We ran optB86b-vdW on r2SCAN geometries on $\mathrm{Ir_{i}}$ in trigonal divanadium nitride (V$_2$N) (P-31m, No. 162) (remark: not checked against measurements) and found that its solution energy of Ir relative to bulk Ir is 4.50 eV.